Simulation summary

We ran DFT (r2SCAN) on SrSc3As3 in P4/mmm and found that its volume is 24.9 Å³ per atom. When Cu2Zr2O5 in P21/c is calculated with DFT (r2SCAN), the volume is 13.5 Å³ per atom. When D024 ZrPt3 in P63/mmc is calculated with the RPA on formation and cohesion (on r²SCAN's orbitals) (remark: from hcp Zr), the formation energy by the RPA is -1.11 eV per atom. Experiment gives it a formation enthalpy of -552 kJ/mol (298 K). When the (100) Ti4MnAl3 surface in P4/mmm is calculated with DFT (r2SCAN), the surface energy is 2.00 J/m². We ran DFT (r2SCAN) on LiCo5Mn6Si12N24 in P1 and found that its density is 4.35 g/cm³, its energy above competing phases is 41 meV/atom, its cohesive energy is 5.39 eV/atom and its states at Fermi level is 0.23 per eV per atom. We ran r²SCAN+rVV10 on YSnVS5 in C2/m and found that its volume is 20.3 Å³ per atom. We ran r²SCAN+rVV10 on Ag5TiS4 in P-1 and found that its formation energy is -0.47 eV per atom. When NbPdZn2 in C2/m is calculated with DFT (r2SCAN), the formation energy is -0.30 eV per atom.